According to r2SCAN+rVV10, the band of the bend of OH bonded to Si (mixed with the motion of the slab's own bonds; one mode per cell) at the reacting site before the step O-HfCl3* + H2 → O-HfHCl2* + HCl (earlier: HfCl4 binds at O-H and loses Cl as HCl) on α-cristobalite SiO2(101) with 4.9 single silanols per nm² (1.6 nm² cell) (remark: such values missed their lab check in r2SCAN+rVV10; less sure, as it couples to atoms that were held) has a wave number (harmonic) of 859 cm⁻¹.
At the r2SCAN+rVV10 level, the band of the symmetric N-H stretch of weakly hydrogen-bonded NH2 bonded to Si (2 modes per cell) at the reacting site after the step N-H* + HfBr4 → N-HfBr3* + HBr on β-Si3N4(0001) with 6.0 NH2/nm² and 6.0 NH/nm² (cell covering 1.5 square nanometres) (remark: such values missed their lab check in r2SCAN+rVV10; the product may have lower forms) shows an intensity-weighted band center in the harmonic approximation of 3473 cm⁻¹ and a harmonic frequency ω of the deuterated analog (D for H) of 2517 cm⁻¹.
According to rev-vdW-DF2, the band of the O-H stretch of weakly hydrogen-bonded OH bonded to Ga (one mode per cell) at the reacting site before the step O-H* + SiH3(NiPr2) → O-SiH3* + HNiPr2 on OH-terminated amorphous InGaZnO4 (6.9 OH nm⁻²) (cell covering 1.2 square nanometres) (remark: such values missed their lab check in r2SCAN+rVV10; one small patch, and a learned potential made the glass) has a wave number (harmonic) of 3661 cm⁻¹.
According to r2SCAN+rVV10, a gain peak (mostly the O-H stretch of OH bonded to two Hf) in the infrared difference spectrum (after less before, reacting groups only, field normal to the surface, 20 cm-1 line width) of the step O-H* + O-MoO2Cl* → (O)2MoO2* + HCl (earlier: MoO2Cl2 binds at O-H and loses Cl as HCl) on hydroxylated monoclinic HfO2(-111), with 2.3 terminal OH and 2.3 bridging OH per nm² (1.3 nm² cell) (remark: such values missed their lab check in r2SCAN+rVV10; other bonds also changed, which the equation doesn't show; the product may have lower forms) has a wave number (harmonic) of 3836 cm⁻¹.
At the PBEsol at r2SCAN's lattice level, a vacancy of P next to interstitial H in zinc-blende GaP [F-43m] (charge 0, C2v symmetry, local vibrational mode: the highest of 3) (remark: the cell may be too small; may depend on the cell's size and k-points; rough, as the stretch pulls hard on its neighbours) shows a wave number within the harmonic approximation of 852 cm⁻¹.
According to rev-vdW-DF2, the band of the rock of CH2 bonded to C and three Ru (one mode per cell) at the reacting site before the step Et* → CH2=CH2* + H* (earlier: Et is adsorbed alone) on clean Ru(0001) (cell covering 1.0 square nanometres) (remark: such values missed their lab check in r2SCAN+rVV10) has a wave number (harmonic) of 596 cm⁻¹.
At the r²SCAN level, a defect pair of substitutional C on the N site and substitutional Be on the Al site in AlN (charge +4, C1 symmetry, local vibrational mode: the 2nd highest of 3, shared by the defect's Be and C) shows a wave number within the harmonic approximation of 1079 cm⁻¹, a harmonic wavenumber for a supercell of 72 lattice sites with single-k-point sampling of 1061 cm⁻¹ and a harmonic frequency with ¹³C substituted for ¹²C at the defect C atom of 1058 cm⁻¹.
At the r²SCAN level, a defect pair of interstitial O and H at an interstitial site in A-type La2O3 (charge -1, at a 6-fold site of O, C2h symmetry, local vibrational mode: the 2nd highest of 5, an asymmetric O-H-O stretch) (remark: the structure may be metastable in r2SCAN) shows a wave number within the harmonic approximation of 1258 cm⁻¹, a harmonic wavenumber for a supercell of 70 lattice sites with single-k-point sampling of 1256 cm⁻¹ and a harmonic vibrational frequency of the deuterated defect (H → D) of 912 cm⁻¹.
According to RPBE at r2SCAN's lattice, Be on Ga's site next to P on N's site in wurtzite GaN [P63mc] (charge +1, C1 symmetry, local vibrational mode: the 2nd highest of 8) has a wave number within the harmonic approximation of 801 cm⁻¹.
According to HSE06, a defect pair of H at an interstitial site and substitutional Cl on the S site in 2H-WS2 (2H polytype, at the measured lattice, charge -1, Cs symmetry, local vibrational mode: the highest of 5, mainly a stretch of W-H) has a wave number within the harmonic approximation of 1315 cm⁻¹.
According to r2SCAN+rVV10, the band of the rock of SiH2 bonded to C and Ge (mixed with the rock of CH3 bonded to Si; one mode per cell) at the reacting site after the step SiH3CH3(g) → SiH2CH3* + H* (at the two atoms of one dimer (bare Ge and bare Ge)) on (2×1) reconstruction of clean Ge(001) (cell covering 2.6 square nanometres) (remark: the product may have lower forms) has a wave number (harmonic) of 445 cm⁻¹ and a harmonic frequency ω of the deuterated analog (D for H) of 334 cm⁻¹.
At the PBEsol level, the band of the antisymmetric C-H stretch of CH2 bonded to C and N (3 modes per cell) at the reacting site after the step Si-H* + Hf(NEt2)4 → Si-Hf(NEt2)3* + HNEt2 on H-saturated Si(100)-2×1 (two H per dimer, one on each Si) (cell covering 1.2 square nanometres) (remark: the product may have lower forms) shows an intensity-weighted band center in the harmonic approximation of 2884 cm⁻¹.
According to rev-vdW-DF2, the band of the in-plane vibration of H bonded to three Mo (the lower in wavenumber of 2 such; one mode per cell) at the reacting site after the step SiHMe3 → SiMe3* + H* on clean Mo(110) (cell covering 1.1 square nanometres) (remark: such values missed their lab check in r2SCAN+rVV10; the product may have lower forms) has a wave number (harmonic) of 750 cm⁻¹.
According to PBEsol at r2SCAN's lattice, B on Ga's site next to Sn on Ga's site in zinc-blende GaAs [F-43m] (charge +1, Cs symmetry, local vibrational mode: the 2nd highest of 3) has a harmonic wavenumber for a supercell of 64 lattice sites with single-k-point sampling of 513 cm⁻¹.
At the r²SCAN level, O on S's site next to O on S's site in 2H-MoS2 [P63/mmc] (2H polytype, at the measured lattice, charge 0, D3h symmetry, local vibrational mode: the 2nd highest of 4, shared by the defect's O and O) shows a wave number within the harmonic approximation of 530 cm⁻¹ and an ω_harm (¹⁸O substituted for ¹⁶O at both defect O atoms) of 511 cm⁻¹.
According to RPBE at r2SCAN's lattice, a defect pair of substitutional P on the Ge site and substitutional B on the Ge site in zinc-blende Si0.5Ge0.5 (an ordered alloy, charge 0, Cs symmetry, local vibrational mode: the 3rd highest of 10) has a harmonic wavenumber for a supercell of 64 lattice sites with single-k-point sampling of 566 cm⁻¹.
According to HSE06 at r2SCAN's lattice, a defect pair of O at an interstitial site and substitutional B on the Si site in 4H-SiC [P63mc, #186] (4H polytype, charge -1, Cs symmetry, local vibrational mode: the 2nd highest of 5, mostly of atoms other than the defect's B and O) (remark: may lie within the host's longitudinal optical band) has a wave number within the harmonic approximation of 999 cm⁻¹.
According to HSE06 at r2SCAN's lattice, a defect pair of substitutional Sr on the Hf site and substitutional N on the O site in ordered Hf0.5Zr0.5O2 [Pc, #7] (polar orthorhombic phase, Hf and Zr in alternate (001) planes, charge -1, at a 4-fold site of O, C1 symmetry, local vibrational mode: the only one, mainly a stretch of O-N) (remark: its lab check passed, but had no case like this; may lie within the host's longitudinal optical band) has a wave number within the harmonic approximation of 864 cm⁻¹.